DFT results

According to r2SCAN, the pyrochlore Ti2Lu2O7(110) surface (space group Fd-3m) has a surface energy σ of 1.34 J m-2.